* [Ni(OH)2(H2O)4]+ in water, octahedral, doublet: B3LYP-D4/C-PCM with 12 explicit outer waters mean Ni–O(hydroxo) distance 1.853 Å, Ni–water bond distance (avg.) 2.064 Å, ⟨nHB⟩ donated to outer-shell waters 9.5, mean H-bond count with outer waters (solute as acceptor) 5.5